Calculated properties

PET-OMat-S (machine-learned potential) gives GeC2P4 [Pn-3m, No. 224] (remark: without LO-TO splitting) a top optical phonon of 1264 cm-1. PET-MAD-S 1.6 (machine-learned potential) predicts that Pb3ZnS4 [Pmn21, No. 31] (remark: without LO-TO splitting) has a top optical phonon of 279 cm-1. GAM predicts that FeNiAl2 [P4/mmm] (remark: without LO-TO splitting) has a top optical phonon of 379 cm-1. PET-OMat-S (machine-learned potential) gives Nb4Cu3Rh [Pmmm, No. 47] (remark: without LO-TO splitting) a top optical phonon of 246 cm-1. r2SCAN+D3(BJ) gives Ca2HgO3 [Immm, No. 71] (remark: without LO-TO splitting) a top optical phonon of 403 cm-1. SevenNet-l3i5 (machine-learned potential) gives Ag2AlBO4 [I-4, No. 82] (remark: without LO-TO splitting) a top optical phonon of 885 cm-1. PET-OMat-S (machine-learned potential) gives Mg2Lu2Pt3 [R-3m, No. 166] (remark: without LO-TO splitting) a top optical phonon of 284 cm-1. GGA-PBEsol gives Y4FeNi3 [I4/mmm] (remark: without LO-TO splitting) a top optical phonon of 203 cm-1. GGA-PBEsol gives SnGeSi10 [P3m1, No. 156] (remark: without LO-TO splitting) a top optical phonon of 492 cm-1. GGA-PBEsol predicts that B5PAs2Sb2 [I-4m2, No. 119] (remark: without LO-TO splitting) has a top optical phonon of 705 cm-1. HSE gives Hf3Ti3GeSi2 [P-62m, No. 189] (remark: without LO-TO splitting) a top optical phonon of 361 cm-1. SevenNet-l3i5 (machine-learned potential) predicts that Ti5NbIr6 [Immm] (remark: without LO-TO splitting) has a top optical phonon of 231 cm-1. GGA-PBEsol predicts that Zr3Fe2Au [P4/mmm, No. 123] (remark: without LO-TO splitting) has a top optical phonon of 232 cm-1. MACE-MPA-0 (machine-learned potential) predicts that cesium copper tribromide [I4/mmm, No. 139] (remark: without LO-TO splitting) has a top optical phonon of 287 cm-1. HSE predicts that Zr5Zn4Al [P4/mmm, No. 123] (remark: doubtful: it relaxed to a cell whose proportions differ from the given one's by over 8%; without LO-TO splitting) has a top optical phonon of 291 cm-1. PET-OMat-S+D3(BJ) (machine-learned potential) predicts that Ga4AlAsN6 [R3] (remark: without LO-TO splitting) has a top optical phonon of 735 cm-1. SevenNet-0 (machine-learned potential) predicts that ordered Ba0.5Ca0.5RuO3 [P3m1, No. 156] (remark: without LO-TO splitting) has a top optical phonon of 653 cm-1. MACE-MPA-0 (machine-learned potential) gives VMnFeAl [F-43m, No. 216] (remark: without LO-TO splitting) a top optical phonon of 348 cm-1. GGA-PBEsol predicts that RbIF6 [R-3m, No. 166] (remark: without LO-TO splitting) has a top optical phonon of 561 cm-1. r2SCAN+D3(BJ) gives C2H4N2S2 [P21/c, No. 14] (external pressure of 2 GPa) (remark: without LO-TO splitting) a top optical phonon of 3185 cm-1. GGA-PBEsol gives Ba3AsClBr2 [P4/mmm, No. 123] (remark: without LO-TO splitting) a top optical phonon of 125 cm-1. GGA-PBEsol predicts that ZrTa2SiC4 [P3m1] (remark: without LO-TO splitting) has a top optical phonon of 700 cm-1. GGA-PBEsol predicts that Ca8Co [Fm-3m, No. 225] (remark: without LO-TO splitting) has a top optical phonon of 199 cm-1. MACE-MPA-0 (machine-learned potential) predicts that ordered In1.5Ga0.5PBi [Amm2, No. 38] (remark: without LO-TO splitting) has a top optical phonon of 278 cm-1. r2SCAN+D3(BJ) predicts that alpha-krypton difluoride [I4/mmm, No. 139] (external pressure of 1 GPa) (remark: without LO-TO splitting) has a top optical phonon of 499 cm-1. PET-OMat-S (machine-learned potential) predicts that PdTlSe [C2/m, No. 12] (remark: without LO-TO splitting) has a top optical phonon of 223 cm-1. HSE gives Li4UO5 [I4/m, No. 87] ((001)-plane biaxial strain: +0.75%) (remark: without LO-TO splitting) a top optical phonon of 748 cm-1. MACE-MPA-0 (machine-learned potential) predicts that ordered Pb2NBr0.5I0.5 [R-3m, No. 166] (remark: without LO-TO splitting) has a top optical phonon of 290 cm-1. GGA-PBEsol predicts that IrPd5Si3 [I-4m2, No. 119] (remark: without LO-TO splitting) has a top optical phonon of 395 cm-1. vdW-DF gives TiPd2O6 [P-31m, No. 162] (remark: without LO-TO splitting) a top optical phonon of 643 cm-1. GGA-PBEsol gives CaLiP [P63/mmc, No. 194] (remark: without LO-TO splitting) a top optical phonon of 470 cm-1. GGA-PBEsol predicts that NaIn3Sb2Te2 [P-4m2, No. 115] (remark: without LO-TO splitting) has a top optical phonon of 185 cm-1.